Task: estimate the PET-OMAD-S (machine-learned potential) result for tetragonal In3Sb2As [#119].
Answer: formation enthalpy -0.10 eV/atom

Task: estimate the DFT-PBEsol result for trigonal InB2AlN4 [#156] (remark: without LO-TO splitting).
Answer: highest Γ-point phonon frequency 1212 1/cm

Q: What does DFT-PBE give for rhombohedral barium manganese selenide Ba3Mn2Se8 [#166]?
A: The net spin moment is 0.31 Bohr magnetons per atom.

Q: What does DFT-PBEsol give for orthorhombic GaPO4 [#62] (remark: doubtful: two programs disagree under PBEsol)?
A: The harmonic mean of the directional hole effective masses is 1.865 m0.

Q: What does MACE-MPA-0 (machine-learned potential) give for cubic potassium tantalum oxide KTaO3 [#221] (-0.8% (001) biaxial strain)?
A: The strain energy Es is 2.254 meV/atom and the mean in-plane stress σ∥ (positive = tensile) is -3.518 GPa.

Q: What does PET-OMat-S (machine-learned potential) give for cubic Li3Bi (-2.25% uniaxial deformation along [111]) (remark: without LO-TO splitting)?
A: The highest Γ-point phonon frequency is 338 1/cm.

Task: estimate the rev-vdW-DF2 result for trigonal tin platinum telluride Sn4PtTe10 [#164].
Answer: formation enthalpy -0.18 eV/atom

Task: estimate the PBE+D3(BJ) result for orthorhombic silver zinc silicide Ag6ZnSi [#25] (remark: doubtful: it includes the strain energy of another functional's geometry).
Answer: formation enthalpy 0.06 eV/atom

Task: estimate the DFT-PBEsol result for cubic Ba2BiTaO6 [#225].
Answer: energy per atom referenced to the Amm2 structure -106.6 meV/atom

Task: estimate the r2SCAN+rVV10 result for tetragonal In2SbP [#99].
Answer: mean atomic volume 25.7 A^3/atom

Task: estimate the SevenNet-l3i5 (machine-learned potential) result for trigonal Al2NP [#156].
Answer: incompressibility 107 GPa

Q: What does SevenNet-0 (machine-learned potential) give for L10 TiGa (biaxially strained by +2.4% in the (001) plane, cell otherwise fixed) (remark: without LO-TO splitting)?
A: The highest Γ-point phonon frequency is 184 1/cm.

Q: What does DFT-PBEsol give for Ni3Zn3GaSb [Amm2] (at 4 GPa)?
A: The lattice constant a is 4.211 Å, the lattice parameter b is 5.347 Å, the unit-cell parameter c is 9.273 Å, the volumetric mass density is 8.966 g/cm³, the avg. NN distance rNN is 2.495 Å and the d_min(Ga–first shell) is 2.473 Å.

Task: estimate the DFT-PBE result for rutile TiO2 (biaxially strained by +1.5% in the (100) plane, cell otherwise fixed).
Answer: avg. NN distance rNN 1.976 Å, d_min(O–first shell) 1.976 Å and maximum first-shell bond length around oxygen 2.027 Å

Q: What does DFT-PBE give for tetragonal Ho-Fe-Al compound HoFe4Al8 [#139]?
A: The mean atomic volume is 14.6 A^3/atom.

Task: estimate the DFT-PBEsol result for hexagonal V4C3Si [#194].
Answer: mean atomic volume 9.9 A^3/atom